Calculated properties

C8H18As2O4 in C2/m
functional: HSE06+D3
calculated smallest direct gap: 5.659 eV